First-principles data

## gas-phase ion-pair formation e⁻ + GeCl3(OSiMe3) → GeCl2(OSiMe3)⁺ + Cl⁻ + e⁻
PBE0-D3(BJ)//ωB97X-D3(BJ) results
remark: not checked against measurements
thermochemical threshold at 0 K: 8.07 eV